Simulation summary

Calculations on the 193Ir Mössbauer spectrum of LaIr6Ge6 (P6/mmm) with r2SCAN yield a quadrupole splitting (Ir) of 1.01 mm/s, a field gradient Vzz (Ir) of 6.56 ×10²¹ V/m² and a field gradient's asymmetry (Ir) of 0.08. With r2SCAN, we obtain for the 193Ir Mössbauer spectrum of Co8Ir (I4/mmm) a quadrupole splitting (Ir) of 0.33 mm/s, a field gradient Vzz (Ir) of 2.17 ×10²¹ V/m² and a field gradient's asymmetry (Ir) of 0.00. With r2SCAN, we obtain for the 197Au Mössbauer spectrum of NiPdAuIn (Pmmm) a quadrupole splitting (Au) of -1.45 mm/s, a field gradient Vzz (Au) of -13.5 ×10²¹ V/m² and a field gradient's asymmetry (Au) of 0.32. With r2SCAN+rVV10, we obtain for the 197Au Mössbauer spectrum of CsHgAuSe2 (Cmme) a quadrupole splitting (Au) of -5.26 mm/s, a field gradient Vzz (Au) of -48.5 ×10²¹ V/m² and a field gradient's asymmetry (Au) of 0.37. Calculations on the 197Au Mössbauer spectrum of ScAu4Zn3 (P4/mmm) with r2SCAN yield a quadrupole splitting (Au) of -0.06 mm/s. With r2SCAN, we obtain for the 197Au Mössbauer spectrum of Cu5AuGe2 (I4/mmm) a quadrupole splitting (Au) of -1.18 mm/s, a field gradient Vzz (Au) of -11.2 ×10²¹ V/m² and a field gradient's asymmetry (Au) of 0.00. Calculations on the 193Ir Mössbauer spectrum of TaVMn2Ir2Al2 (P-4m2) with r2SCAN yield a quadrupole splitting (Ir) of -0.09 mm/s, a field gradient Vzz (Ir) of -0.57 ×10²¹ V/m² and a field gradient's asymmetry (Ir) of 0.70. Calculations on the 197Au Mössbauer spectrum of BaSr2CaAu (P4/mmm) with r2SCAN yield a quadrupole splitting (Au) of -0.04 mm/s. With r2SCAN, we obtain for the 193Ir Mössbauer spectrum of Ti6IrIn (Pm-3) a quadrupole splitting (Ir) of -0.02 mm/s, a field gradient Vzz (Ir) of -0.128 ×10²¹ V/m² and a field gradient's asymmetry (Ir) of 0.00. Calculations on the 197Au Mössbauer spectrum of MoNi2Au (P4/mmm) with r2SCAN yield a quadrupole splitting (Au) of 1.34 mm/s, a field gradient Vzz (Au) of 12.6 ×10²¹ V/m² and a field gradient's asymmetry (Au) of 0.00. Calculations on the 197Au Mössbauer spectrum of CaYPdAu (Amm2) with r2SCAN yield a quadrupole splitting (Au) of 1.34 mm/s, a field gradient Vzz (Au) of 12.6 ×10²¹ V/m² and a field gradient's asymmetry (Au) of 0.22. Calculations on the 193Ir Mössbauer spectrum of Nb5Ir (Cmmm) with r2SCAN yield a quadrupole splitting (Ir) of 1.42 mm/s, a field gradient Vzz (Ir) of 8.49 ×10²¹ V/m² and a field gradient's asymmetry (Ir) of 0.73.